First-principles data

r2SCAN meta-GGA gives V$_{12}$PtSn$_3$ (Pmmm, No. 47) a total magnetic moment per atom of 0.00 μB/atom.